Simulation summary

Task: estimate the vdW-DF-cx result for Sb_{Sc} in ScZrN2 [P4/mmm] (1 out of 8) (remark: doubtful: it includes the strain energy of another functional's geometry).
Answer: energy of substitution 7.08 eV

Task: estimate the TM result for Bi_{Pt} in fluorite-type platinum dialuminide (1 out of 16) (remark: doubtful: it includes the strain energy of another functional's geometry).
Answer: energy of substitution 2.84 eV

Q: What does r²SCAN give for Si substituting for As in Zr4SnC2As [P-6m2] (1 in 4)?
A: The energy of substitution is 1.65 eV.

Q: What does MS1 give for Sn_{As} (site 1 of 2) in Ga5N2As2Sb [R3m] (1 out of 8) (remark: doubtful: it includes the strain energy of another functional's geometry)?
A: The energy of substitution is 1.55 eV.

Q: What does GGA-PBEsol give for Hf_{Zr} in ZrTi2NiSi4 [Pm] (1 out of 4)?
A: The energy of substitution is 0.23 eV.

Task: estimate the HSE result for Ga_{Al} (site 6 of 9) in Pt4Cu2Al9 [P3m1] (1 out of 27).
Answer: energy of substitution 0.40 eV

Q: What does r²SCAN give for Sc substituting for Cu (site 1 of 2) in kesterite Cu2ZnSnSe4 [I-4] (1 in 10) (remark: doubtful)?
A: The energy of substitution is -1.71 eV.

Task: estimate the GGA-PBEsol result for Zn_{Co} (next to 4 Al and 4 Hf) in HfCo3Al2 [P-3m1] (1 out of 18).
Answer: energy of substitution 1.04 eV

Q: What does r2SCAN+D3(BJ) give for Si_{C} (site 3 of 3) in Ti8C5 [R-3m] (1 out of 10)?
A: The energy of substitution is 3.97 eV.

Q: What does GGA-PBEsol give for Al_{Sn} (site 6 of 8) in Au5Cu3Sn8 [P3m1] (1 out of 24)?
A: The energy of substitution is 0.03 eV.

Q: What does HSE give for Ni substituting for Co in Ta2CoSi2 [C2/m] (1 in 6)?
A: The energy of substitution is -0.62 eV.

Task: estimate the GGA-PBEsol result for Sb_{V} in WVS2Te2 [P-6m2] (1 out of 4) (remark: doubtful: it includes the strain energy of another functional's geometry).
Answer: energy of substitution 3.01 eV

Q: What does GGA-PBEsol give for O_{N} (next to 6 Hf) in Hf3ZrN2 [P-3m1] (1 out of 12)?
A: The energy of substitution is -1.31 eV.

Task: estimate the GGA-PBEsol result for Co_{V} in K2VFCl4 [P4/mmm] (1 out of 4).
Answer: energy of substitution 3.04 eV

Q: What does HSE give for Lu_{Y} (next to 12 Si) in Y2RhSi3 [P63/mmc] (1 out of 8) (remark: doubtful: it includes the strain energy of another functional's geometry)?
A: The energy of substitution is 0.33 eV.

Task: estimate the r2SCAN-L result for Pb_{Al} (next to 6 Al and 6 Nb) in Nb3Al5 [P4/mmm] (1 out of 20) (remark: doubtful: it includes the strain energy of another functional's geometry).
Answer: energy of substitution 2.34 eV